Calculated properties

Q: What does DD-RSH-CAM give for a tantalum-on-aluminum substitution in cubic InAl₃P₄ (P4̄3m) (an ordered alloy) (remark: a charge may not be stable)?
A: The lowest thermodynamically stable charge state is -1 e.

Q: What does r²SCAN give for an H atom (neighbours In at 1.97 Å (which has 5 O), In at 1.97 Å (5 O); nearest O at 2.57 and 2.58 Å) at an O vacancy holding one H (charge -1; as H on metal; the missing O was bonded to 3 In and 1 Zn; nearest metals In at 2.0 Å, In at 2.1 Å, Zn at 2.4 Å, Zn at 3.2 Å and Zn at 3.2 Å) in non-crystalline In–Ga–Zn oxide with [In]:[Ga]:[Zn] = 2:1:3 (remark: such values missed their lab check, which had only other elements; a learned potential made the glass; it may ionize in a larger cell; metals trap two of the electrons, and in HSE06 such forms are almost never as stable as charge +1; includes a lasting rearrangement of the glass)?
A: The nuclear quadrupole coupling constant C_Q of ²H is 0.054 MHz and the η_Q is 0.14.

Task: estimate the r²SCAN result for interstitial nitrogen (Nᵢ) diffusion in trigonal W₂C (ditungsten carbide) (P3̄1m) (at rest N takes a site of C and pushes that atom out, at the highest saddle for diffusion in three dimensions, N next to 6 W and 1 C, host C displaced off the lattice sites).
Answer: N Bader charge -1.60 e and V_Bader(N) 8.7 Å^3

Q: What does r²SCAN give for interstitial H atom in the vicinity of the a-Al₂O₃/a-SiO₂ interface (4.3 Å into the amorphous SiO2 from interface 2, bonded to 1 O at charge +1, bonded to 1 Si at charge -1, Fermi level at the VBM of amorphous Al2O3, against H2 molecules) (remark: one site in one model; its rebonding leaves an atom further out short of a bond; the H stays a proton, with its electrons on the stack's own atoms; not checked against measurements)?
A: The ΔE_f, charge state 0 is 2.01 eV.

Q: What does PBEsol ΔSCF on r2SCAN+rVV10 geometries give for a C atom (in a molecule with no bond to the surface; bonded to 2 H, N and C; one of 8 alike) of intact adsorbed Hf(NEt2)4 on β-Si₃N₄ (0001) with surface densities of 6.0 nm⁻² for NH₂ and 6.0 nm⁻² for NH (coverage 0.67 per nm²) (remark: its lab check passed, but had no case like this)?
A: The C 1s BE (vs. E_vac of the adsorbate-free surface, one-point calibration to experiment) is 289.68 eV.

Task: estimate the HSE06-D3(BJ)//r2SCAN+rVV10 result for the reaction Sc(N2H4)2* + 3 F* → Sc vacancy + ScF3(N2H4)2(g) at a top Sc atom (originally bonded to 5 F) on ScF3(100) at its fivefold site (1.62 nm² cell) (remark: not checked against measurements; a state may be metastable; includes a rearrangement of the surface; the vacancy's form may be peculiar to r2SCAN+rVV10).
Answer: E_des(etch product) 6.07 eV

Q: What does ωB97X-D3(BJ) give for gaseous MnCp(CO)(PF3) (name: carbonyl(cyclopentadienyl)(trifluorophosphine)manganese) (remark: a ground state's spin is unsure)?
A: The charge on the Mn atom from Hirshfeld population analysis (HPA) is 0.01 e, the charge on the Cp moiety from Hirshfeld population analysis is 0.01 e, the sum of Hirshfeld atomic charges over the CO ligand is -0.02 e, the Hirshfeld (stockholder) charge on the trifluorophosphane ligand is 0.00 e, the net Hirshfeld spin population at the Mn site is 1.83 and the sum of Hirshfeld atomic spin populations over the Cp ligand is 0.05.

Task: estimate the r2SCAN+rVV10 result for Pbcn-phase Hf₀.₅Zr₀.₅O₂ (clamped to the polar phase's (011) plane at +3% biaxial strain, in its own lowest orientation, one quasi-random Hf16Zr16O64 cell) (remark: not checked against measurements).
Answer: relative energy with respect to the ferroelectric Pca2_1 film 68.9 meV per formula unit